Computed values

## bare Ru(0001), (1,3-cyclohexadiene)(p-cymene)ruthenium adsorbed on a full inhibitor layer of bis(dimethylamino)dimethylsilane (bound by SiMe2(NMe2)2 → SiC6H17N2* + ½ H2; 1.9 per nm²), 1.57 nm² cell
optB88-vdW//r2SCAN+rVV10 results
remark: not checked against measurements
adsorption energy for molecular (undissociated) adsorption, negative if favourable: -0.96 eV

## β-Si3N4(0001) with surface group densities of 6.0 nm⁻² (OH) and 6.0 nm⁻² (NH), tetrakis(dimethylamido)hafnium adsorbed on a full inhibitor layer of (dimethylamino)trimethylsilane (bound by SiMe3(NMe2) + H* → SiC3H9* + C2H7N; 2.0 per nm²), less one molecule per cell,, lateral cell area: 1.50 nm²
r2SCAN+rVV10 results
remark: not checked against measurements; the slab has a lower form
adsorption energy for molecular (undissociated) adsorption, negative if favourable: -1.37 eV

## a-SiO2 (4.1 OH/nm²), bis(ethylcyclopentadienyl)ruthenium adsorbed on a full inhibitor layer of methanesulfonic acid (bound by MeSO3H + OH* → CH3SO3* + H2O; 3.4 per nm²), less one molecule per cell,, lateral cell area: 1.45 nm²
optB88-vdW//r2SCAN+rVV10 results
remark: not checked against measurements; one patch of a glass that a learned potential made; the slab has a lower form
adsorption energy for molecular (undissociated) adsorption, negative if favourable: -1.15 eV

## clean W(110), bis(tert-butylimido)bis(dimethylamido)molybdenum adsorbed on a full inhibitor layer of 3-hexyne (bound by hexyne → C6H9* + ½ H2; 3.4 per nm²), lateral cell area: 1.48 nm²
r2SCAN+rVV10 results
remark: not checked against measurements
adsorption energy for molecular (undissociated) adsorption, negative if favourable: -0.86 eV